DFT results

MnFe2Ni (No. 139) | r2SCAN (remark: doubtful: it relaxed to a cell whose proportions differ from the given one's by over 8%) | C33: 217.9 GPa | C44: 83.77 GPa | maximum spin magnetic moment on a single atom: 3.535 μB